Calculations on gaseous FeCl2(CO)4 (name: tetracarbonyldichloroiron) with PBE0-D3(BJ)//ωB97X-D3(BJ) yield an electronic energy of the quintet relative to the singlet of 0.71 eV.
Calculations on gaseous MnCl(CO)3 (name: tricarbonylchloromanganese) with ωB97M-V//ωB97X-D3(BJ) yield an electronic energy of the quintet relative to the singlet of 0.25 eV and an electronic energy of the triplet relative to the singlet of 0.47 eV.